First-principles data

a C dangling bond (backed by three Si, a C adatom over a second-layer C) near the interface of SiO2 on the polar faces of 4H-SiC (0.5 Å into the amorphous SiO2 from interface 1, the Si face, (0001), of 4H-SiC against SiO2, total charge 0, reaction: C• + H2 → C-H + H) was studied in LC-ωPBE (remark: one path at one site in one model; the released atom ends up bonded, not free; the same calculation in HSE06 missed its lab check), where its ΔEIS vs. DB⁰ + H₂(g) equals 0.11 eV, its saddle-point energy relative to the neutral dangling bond and H₂ at infinite separation equals 0.78 eV, its formation energy of the final state from the neutral dangling bond and gas-phase H₂ equals -2.30 eV and its energy of the separated products relative to the separated reactants equals -0.19 eV.
Within HISS, a near-interface Si dangling bond with three O back-bonds at SiO₂/Si-strained Si₀.₇₅Ge₀.₂₅(110) (4.3 Å into the amorphous SiO2 from interface 2, total charge 0, reaction: Si• + H2 → Si-H + H) (remark: one path at one site in one model; the reactants have a lower arrangement; the same calculation in HSE06 missed its lab check) is found to have a ΔEIS vs. DB⁰ + H₂(g) of 0.34 eV.
Within r2SCAN+rVV10, a Si dangling bond (backed by three Si) near the interface of HfO2/SiO2 on Si(001) (model 2) (0.6 Å into the Si from interface 1, the upper (001) face of Si against SiO2, total charge 0, reaction: Si• + H2 → Si-H + H) (remark: one path at one site in one model; the same calculation in HSE06 missed its lab check) is found to have a ΔEIS vs. DB⁰ + H₂(g) of -0.14 eV, a saddle-point energy relative to the neutral dangling bond and H₂ at infinite separation of 1.02 eV and an energy of the separated products relative to the separated reactants of 1.18 eV.
a Si dangling bond back-bonded to three N atoms near the interface of Si₃N₄ on the polar faces of Al₀.₂₅Ga₀.₇₅N (5.1 Å into the amorphous Si3N4 from interface 2, the N face, (000-1), of Al0.25Ga0.75N against Si3N4, total charge 0, reaction: Si• + H2 → Si-H + H) was studied in DFT-r2SCAN (remark: one path at one site in one model; not checked against measurements), where its ΔEIS vs. DB⁰ + H₂(g) equals 0.36 eV, its saddle-point energy relative to the neutral dangling bond and H₂ at infinite separation equals 0.76 eV, its formation energy of the final state from the neutral dangling bond and gas-phase H₂ equals 0.65 eV and its energy of the separated products relative to the separated reactants equals 0.65 eV.
Within HISS, a Si dangling bond (backed by three N) near the interface of Si3N4 on the polar faces of GaN (5.1 Å into the amorphous Si3N4 from interface 2, the N face, (000-1), of GaN against Si3N4, total charge 0, reaction: Si• + H2 → Si-H + H) (remark: one path at one site in one model; not checked against measurements) is found to have a ΔEIS vs. DB⁰ + H₂(g) of 0.36 eV, a saddle-point energy relative to the neutral dangling bond and H₂ at infinite separation of 0.81 eV, a formation energy of the final state from the neutral dangling bond and gas-phase H₂ of 0.60 eV and an energy of the separated products relative to the separated reactants of 0.43 eV.
Within r2SCAN+rVV10, a threefold-coordinated Ge with two O and one Ge neighbours and an unpaired dangling bond, near the GeO₂/Ge(001) interface (model 2) (1.1 Å into the amorphous GeO2 from interface 1, total charge 0, reaction: Ge• + H2 → Ge-H + H) (remark: one path at one site in one model; not checked against measurements) is found to have a ΔEIS vs. DB⁰ + H₂(g) of -0.05 eV, a saddle-point energy relative to the neutral dangling bond and H₂ at infinite separation of 1.27 eV and an energy of the separated products relative to the separated reactants of 1.40 eV.
Within r2SCAN+rVV10, a Ga dangling bond back-bonded to three N atoms near the interface of SiO₂ on the polar faces of GaN (0.7 Å into the GaN from interface 1, the Ga face, (0001), of GaN against SiO2, total charge 0, reaction: Ga• + H2 → Ga-H + H) (remark: one path at one site in one model; the released atom ends up bonded, not free; not checked against measurements) is found to have a ΔEIS vs. DB⁰ + H₂(g) of -0.12 eV, a saddle-point energy relative to the neutral dangling bond and H₂ at infinite separation of 0.70 eV, a formation energy of the final state from the neutral dangling bond and gas-phase H₂ of 0.49 eV and an energy of the separated products relative to the separated reactants of 1.30 eV.
Within RPBE, a Ge•(Si₂Ge) dangling bond near the relaxed Si₀.₅Ge₀.₅(001)/SiO₂ boundary (1.4 Å into the Si0.5Ge0.5 from interface 1, total charge 0, reaction: Ge• + H2 → Ge-H + H) (remark: one path at one site in one model; the released atom ends up bonded, not free; the same calculation in HSE06 missed its lab check) is found to have a ΔEIS vs. DB⁰ + H₂(g) of 0.55 eV, a saddle-point energy relative to the neutral dangling bond and H₂ at infinite separation of 1.99 eV, a formation energy of the final state from the neutral dangling bond and gas-phase H₂ of 1.02 eV and an energy of the separated products relative to the separated reactants of 1.79 eV.
A Si dangling bond (backed by three Si, a centre of the Pb family) near the interface of SiO₂/Si(001) interface (model 2) (1.2 Å into the Si from interface 2, total charge 0, reaction: Si• + H2 → Si-H + H) was studied in LC-ωPBE (remark: one path at one site in one model; the released atom ends up bonded, not free; the same calculation in HSE06 missed its lab check), where its ΔEIS vs. DB⁰ + H₂(g) equals 0.35 eV, its saddle-point energy relative to the neutral dangling bond and H₂ at infinite separation equals 1.11 eV, its formation energy of the final state from the neutral dangling bond and gas-phase H₂ equals 0.24 eV and its energy of the separated products relative to the separated reactants equals 1.01 eV.